[HSE06] Zn4Se2STe in Pm (remark: doubtful: it includes the strain energy of another functional's geometry): enthalpy of mixing ΔH_mix from the Pmm2 end members Zn₄Se₃Te and Zn₄S₃Te = 3.224 meV/atom